* ordered In<sub>0.8</sub>Al<sub>0.2</sub>P<sub>0.2</sub>Sb<sub>0.8</sub> (space group R3m, rhombohedral): PET-OMAD-S (machine-learned potential) elastic stiffness constant C<sub>44</sub> 19.33 GPa, ν<sub>VRH</sub> 0.301, Vickers hardness (empirical model) 3.246 GPa, longitudinal sound speed in the polycrystalline material 3.773 km s⁻¹, aggregate shear-wave velocity V<sub>S</sub> 2.015 km s⁻¹, Debye temperature from elastic wave velocities 212.2 K
* Ni<sub>8</sub>Li (space group I4/mmm, tetragonal): MACE-MPA-0 (machine-learned potential) elastic stiffness constant C<sub>44</sub> 113.6 GPa, ν<sub>VRH</sub> 0.300, longitudinal sound speed in the polycrystalline material 5.759 km s⁻¹, aggregate shear-wave velocity V<sub>S</sub> 3.077 km s⁻¹, Debye temperature from elastic wave velocities 460.4 K
* BaSrZn2Cl8 (space group I-4): PET-OMat-S (machine-learned potential) elastic stiffness constant C<sub>44</sub> 10.69 GPa, ν<sub>VRH</sub> 0.331, longitudinal sound speed in the polycrystalline material 3.743 km s⁻¹, aggregate shear-wave velocity V<sub>S</sub> 1.881 km s⁻¹, Debye temperature from elastic wave velocities 207.5 K
* MgPbHg<sub>2</sub>Te<sub>4</sub> (space group I-42m, tetragonal): r²SCAN elastic stiffness constant C<sub>44</sub> -1.35 GPa
* ordered MgSe<sub>0.8</sub>Te<sub>0.2</sub> (space group I4/mmm, tetragonal): MACE-MPA-0 (machine-learned potential) elastic stiffness constant C<sub>44</sub> 37.81 GPa, ν<sub>VRH</sub> 0.233, longitudinal sound speed in the polycrystalline material 5.006 km s⁻¹, aggregate shear-wave velocity V<sub>S</sub> 2.953 km s⁻¹, Debye temperature from elastic wave velocities 347.4 K
* Hf<sub>5</sub>SnSi<sub>2</sub> (space group I4/mcm, tetragonal): PET-OMat-S (machine-learned potential) elastic stiffness constant C<sub>44</sub> 68.29 GPa, ν<sub>VRH</sub> 0.283, longitudinal sound speed in the polycrystalline material 4.290 km s⁻¹, aggregate shear-wave velocity V<sub>S</sub> 2.359 km s⁻¹, Debye temperature from elastic wave velocities 290.3 K
* PtNi<sub>3</sub>Ge<sub>2</sub> (space group P4mm, tetragonal): PET-OMat-S (machine-learned potential) elastic stiffness constant C<sub>44</sub> 8.61 GPa, ν<sub>VRH</sub> 0.432
* LaCoSiP (space group P4/nmm, tetragonal), in the unit cell of LaIrSiP: PET-OMat-S (machine-learned potential) elastic stiffness constant C<sub>44</sub> 37.89 GPa, ν<sub>VRH</sub> 0.248, longitudinal sound speed in the polycrystalline material 4.815 km s⁻¹, aggregate shear-wave velocity V<sub>S</sub> 2.786 km s⁻¹, Debye temperature from elastic wave velocities 338.9 K
* SrFe<sub>2</sub>O<sub>6</sub> (space group P6<sub>3</sub>/mcm, hexagonal), in the unit cell of SrRu<sub>2</sub>O<sub>6</sub>: MACE-MPA-0 (machine-learned potential) elastic stiffness constant C<sub>44</sub> 21.58 GPa, ν<sub>VRH</sub> 0.282, longitudinal sound speed in the polycrystalline material 4.838 km s⁻¹, aggregate shear-wave velocity V<sub>S</sub> 2.665 km s⁻¹, Debye temperature from elastic wave velocities 360.8 K
* Ti2W7 (space group P-3m1): PET-OMat-S (machine-learned potential) elastic stiffness constant C<sub>44</sub> 79.38 GPa, ν<sub>VRH</sub> 0.360, longitudinal sound speed in the polycrystalline material 4.690 km s⁻¹, aggregate shear-wave velocity V<sub>S</sub> 2.195 km s⁻¹, Debye temperature from elastic wave velocities 291.6 K
* GdNiMg<sub>4</sub>Ge<sub>2</sub> (space group R-3m, rhombohedral): MACE-MPA-0 (machine-learned potential) elastic stiffness constant C<sub>44</sub> 24.70 GPa, ν<sub>VRH</sub> 0.302, longitudinal sound speed in the polycrystalline material 4.452 km s⁻¹, aggregate shear-wave velocity V<sub>S</sub> 2.372 km s⁻¹, Debye temperature from elastic wave velocities 280.8 K
* ordered Hg<sub>0.5</sub>Cd<sub>0.5</sub>Te (space group P6<sub>3</sub>mc, hexagonal): GGA-PBEsol elastic stiffness constant C<sub>44</sub> 11.64 GPa, ν<sub>VRH</sub> 0.353, longitudinal sound speed in the polycrystalline material 2.948 km s⁻¹, aggregate shear-wave velocity V<sub>S</sub> 1.406 km s⁻¹, Debye temperature from elastic wave velocities 144.7 K
* ordered Hg<sub>0.25</sub>Cd<sub>0.75</sub>S<sub>0.75</sub>Te<sub>0.25</sub> (space group P3m1, trigonal), in the unit cell of HgMg<sub>3</sub>S<sub>3</sub>Te: MACE-MPA-0 (machine-learned potential) elastic stiffness constant C<sub>44</sub> 7.20 GPa, ν<sub>VRH</sub> 0.437, longitudinal sound speed in the polycrystalline material 3.470 km s⁻¹, aggregate shear-wave velocity V<sub>S</sub> 1.164 km s⁻¹, Debye temperature from elastic wave velocities 131.5 K
* La<sub>3</sub>CuSnS<sub>7</sub> (space group P6<sub>3</sub>, hexagonal): SevenNet-0 (machine-learned potential) elastic stiffness constant C<sub>44</sub> 22.42 GPa, ν<sub>VRH</sub> 0.317, longitudinal sound speed in the polycrystalline material 3.957 km s⁻¹, aggregate shear-wave velocity V<sub>S</sub> 2.050 km s⁻¹, Debye temperature from elastic wave velocities 237.9 K
* CrRuIr2 (space group P4/mmm), on the lattice of NbRuIr2: MACE-MPA-0 (machine-learned potential) elastic stiffness constant C<sub>44</sub> 175.5 GPa, ν<sub>VRH</sub> 0.171, longitudinal sound speed in the polycrystalline material 5.261 km s⁻¹, aggregate shear-wave velocity V<sub>S</sub> 3.315 km s⁻¹, Debye temperature from elastic wave velocities 438.8 K
* Ga<sub>2</sub>Al<sub>2</sub>NP<sub>3</sub> (space group P3m1, trigonal): SevenNet-0 (machine-learned potential) elastic stiffness constant C<sub>44</sub> 35.27 GPa, ν<sub>VRH</sub> 0.352, Vickers hardness (empirical model) 4.473 GPa, longitudinal sound speed in the polycrystalline material 6.162 km s⁻¹, aggregate shear-wave velocity V<sub>S</sub> 2.942 km s⁻¹, Debye temperature from elastic wave velocities 374.4 K
* ZrPd<sub>5</sub>In (space group P4/mmm, tetragonal): MACE-MPA-0 (machine-learned potential) elastic stiffness constant C<sub>44</sub> 59.23 GPa, ν<sub>VRH</sub> 0.327, longitudinal sound speed in the polycrystalline material 4.282 km s⁻¹, aggregate shear-wave velocity V<sub>S</sub> 2.171 km s⁻¹, Debye temperature from elastic wave velocities 276.2 K
* InAl4BAs6 (space group P3m1): PET-MAD-S 1.6 (machine-learned potential) elastic stiffness constant C<sub>44</sub> 34.65 GPa, ν<sub>VRH</sub> 0.268, Vickers hardness (empirical model) 5.810 GPa, longitudinal sound speed in the polycrystalline material 5.347 km s⁻¹, aggregate shear-wave velocity V<sub>S</sub> 3.011 km s⁻¹, Debye temperature from elastic wave velocities 354.5 K
* TiPtNi2Ge2 (space group P4mm): PET-OMat-S (machine-learned potential) elastic stiffness constant C<sub>44</sub> 45.12 GPa, ν<sub>VRH</sub> 0.362, longitudinal sound speed in the polycrystalline material 4.786 km s⁻¹, aggregate shear-wave velocity V<sub>S</sub> 2.225 km s⁻¹, Debye temperature from elastic wave velocities 308.7 K
* Sc<sub>2</sub>PdZn (space group Fm-3m, cubic): GGA-PBEsol elastic stiffness constant C<sub>44</sub> 51.72 GPa, ν<sub>VRH</sub> 0.323, longitudinal sound speed in the polycrystalline material 5.089 km s⁻¹, aggregate shear-wave velocity V<sub>S</sub> 2.600 km s⁻¹, Debye temperature from elastic wave velocities 332.5 K
* ordered YAs<sub>0.5</sub>Sb<sub>0.5</sub> (space group P3m1, trigonal): MACE-MPA-0 (machine-learned potential) elastic stiffness constant C<sub>44</sub> 50.99 GPa, ν<sub>VRH</sub> 0.241, longitudinal sound speed in the polycrystalline material 4.625 km s⁻¹, aggregate shear-wave velocity V<sub>S</sub> 2.700 km s⁻¹, Debye temperature from elastic wave velocities 294.4 K
* Cu<sub>3</sub>Ga (space group Pm-3m, cubic): GGA-PBEsol elastic stiffness constant C<sub>44</sub> 81.72 GPa, ν<sub>VRH</sub> 0.353, longitudinal sound speed in the polycrystalline material 4.927 km s⁻¹, aggregate shear-wave velocity V<sub>S</sub> 2.349 km s⁻¹, Debye temperature from elastic wave velocities 343.5 K
* NaInGeS4 (space group I-4): GGA-PBEsol (remark: doubtful) elastic stiffness constant C<sub>44</sub> 9.92 GPa
* Cd4SnS5 (space group R-3m): MACE-MPA-0 (machine-learned potential) elastic stiffness constant C<sub>44</sub> 29.93 GPa, ν<sub>VRH</sub> 0.326, longitudinal sound speed in the polycrystalline material 4.302 km s⁻¹, aggregate shear-wave velocity V<sub>S</sub> 2.188 km s⁻¹, Debye temperature from elastic wave velocities 262.0 K